When vanadium aluminium carbide MAX phase (space group P6_3/mmc, no. 194) is calculated with PBEsol, the density of states within about 0.2 eV of the Fermi level is 0.550 states/eV per atom.
We ran PBEsol on a (111) film of LuH2 (about 14 Å thick, with N for the outermost H) and found that its density of states within about 0.2 eV of the Fermi level is 0.605 states/eV per atom.
We ran PBE on a MnPtSb(110) slab (space group F-43m, no. 216) (11.0 Å slab) and found that its density of states within about 0.2 eV of the Fermi level is 0.410 states/eV per atom, its spin polarisation near the Fermi level is 41.01 % and its largest spin moment on one atom is 3.970 μB.
When the (100) surface of TaWN2 (space group Imm2) (8.8 Å film) is calculated with PBE, the density of states within about 0.2 eV of the Fermi level is 0.364 states/eV per atom.
When the (100) surface of LaPt2GeSi (space group P4/nmm) (4.4 Å film) is calculated with PBE, the density of states within about 0.2 eV of the Fermi level is 0.730 states/eV per atom.
We ran LDA on Hf2VSe6 (space group C2/m) and found that its density of states within about 0.2 eV of the Fermi level is 0.554 states/eV per atom, its spin polarisation near the Fermi level is 68.35 % and its largest spin moment on one atom is 1.028 μB.
When a NiAg(11-20) slab (space group P-6m2, no. 187) (5.4 Å slab) is calculated with r²SCAN (remark: doubtful), the density of states within about 0.2 eV of the Fermi level is 0.844 states/eV per atom and the largest spin moment on one atom is 0.752 μB.
When a slab model of the (0001) surface of Ga13C2 (thickness ~12 Å, In replacing the outermost Ga atoms) is calculated with PBEsol, the density of states within about 0.2 eV of the Fermi level is 0.317 states/eV per atom.
We ran PBE on a WC-type tantalum(III) nitride(11-20) slab (10.2 Å slab) and found that its density of states within about 0.2 eV of the Fermi level is 0.414 states/eV per atom.
We ran r²SCAN on a TiNiGeSi(100) slab (space group Pmn2_1, no. 31) (7.7 Å slab) and found that its density of states within about 0.2 eV of the Fermi level is 0.473 states/eV per atom.
We ran PBE+D3(BJ) on a sheet of NbSTe (space group R3m) (1 layer) and found that its density of states within about 0.2 eV of the Fermi level is 0.904 states/eV per atom.
When TaMo4 (space group Fmmm, no. 69) is calculated with LDA, the density of states within about 0.2 eV of the Fermi level is 0.551 states/eV per atom.
When InAlBi2 (space group R-3m) is calculated with PBE, the density of states within about 0.2 eV of the Fermi level is 0.615 states/eV per atom.
When a Ni2InSb(100) slab (space group Pmn2_1, no. 31) (5.7 Å slab) is calculated with PBEsol, the density of states within about 0.2 eV of the Fermi level is 0.611 states/eV per atom.
When Cu2TlSe2 (space group I4/mmm, no. 139) is calculated with PBEsol, the density of states within about 0.2 eV of the Fermi level is 0.448 states/eV per atom.
When ω-titanium is calculated with PBEsol, the density of states within about 0.2 eV of the Fermi level is 0.989 states/eV per atom and the mean Fermi velocity is 2.176 10⁵ m/s.
We ran PBEsol on a L10 iron platinum(110) slab (3.8 Å slab) and found that its density of states within about 0.2 eV of the Fermi level is 0.930 states/eV per atom, its spin polarisation near the Fermi level is -62.43 % and its largest spin moment on one atom is 3.107 μB.
We ran rVV10 on Cu2Sb-type manganese aluminum germanide and found that its density of states within about 0.2 eV of the Fermi level is 0.488 states/eV per atom, its spin polarisation near the Fermi level is -55.67 % and its largest spin moment on one atom is 1.729 μB. Experiment gives it an ordered moment of 1.7 μB (Cu2Sb type, for Mn, M(I) site).
When a gamma′-Cu3Al(100) slab (6.4 Å slab) is calculated with PBEsol+D3(BJ), the density of states within about 0.2 eV of the Fermi level is 0.429 states/eV per atom.
When CoAuSi4 (space group R-3m, no. 166) is calculated with PBE, the density of states within about 0.2 eV of the Fermi level is 0.359 states/eV per atom.
We ran PBEsol on a slab model of the (110) surface of IrAl (with a thickness of about 11 Å) and found that its density of states within about 0.2 eV of the Fermi level is 0.326 states/eV per atom.
We ran PBEsol on a FeCoNi(11-20) slab (space group P3m1, no. 156) (6.1 Å slab) and found that its density of states within about 0.2 eV of the Fermi level is 1.232 states/eV per atom, its spin polarisation near the Fermi level is -70.33 % and its largest spin moment on one atom is 2.898 μB.
We ran PBEsol on the (100) surface of Ni3Fe (space group Pmmn) (8.0 Å film) and found that its density of states within about 0.2 eV of the Fermi level is 1.065 states/eV per atom, its spin polarisation near the Fermi level is -65.20 % and its largest spin moment on one atom is 2.883 μB.
We ran PBE on a FeCoPd(100) slab (space group I4mm, no. 107) (7.2 Å slab) and found that its density of states within about 0.2 eV of the Fermi level is 0.868 states/eV per atom, its spin polarisation near the Fermi level is -65.46 % and its largest spin moment on one atom is 3.005 μB.
When a CoPtCu(11-20) slab (space group P3m1, no. 156) (5.3 Å slab) is calculated with PBE, the density of states within about 0.2 eV of the Fermi level is 1.004 states/eV per atom, the spin polarisation near the Fermi level is -61.35 % and the largest spin moment on one atom is 1.933 μB.
We ran PBE+D3(BJ)-ATM+SOC on platinum diantimonide (space group P-3m1, no. 164) and found that its density of states within about 0.2 eV of the Fermi level is 0.593 states/eV per atom and its mean Fermi velocity is 8.020 10⁵ m/s.
We ran LDA on the (110) surface of rock-salt ZrC (space group Fm-3m) (11.6 Å film) and found that its density of states within about 0.2 eV of the Fermi level is 0.369 states/eV per atom.
When a Ti2CN(100) slab (space group Pmmn, no. 59) (7.5 Å slab) is calculated with PBEsol, the density of states within about 0.2 eV of the Fermi level is 0.346 states/eV per atom.
We ran PBEsol on the (10-11) surface of Ca2P (space group R-3m) (14.2 Å film) and found that its density of states within about 0.2 eV of the Fermi level is 0.550 states/eV per atom.
We ran PBEsol on a (11-20) film of TaB2 (about 9 Å thick, with Mn for the outermost Ta) and found that its density of states within about 0.2 eV of the Fermi level is 0.269 states/eV per atom, its spin polarisation near the Fermi level is 3.58 % and its largest spin moment on one atom is 2.515 μB.
We ran PBE on a Zr2Au(100) slab (space group I4/mmm, no. 139) (9.9 Å slab) and found that its density of states within about 0.2 eV of the Fermi level is 1.006 states/eV per atom.
We ran PBEsol on a Mn2NiAuSb2(11-20) slab (space group R3m, no. 160) (4.3 Å slab) (remark: doubtful) and found that its density of states within about 0.2 eV of the Fermi level is 0.311 states/eV per atom and its spin polarisation near the Fermi level is 61.44 %.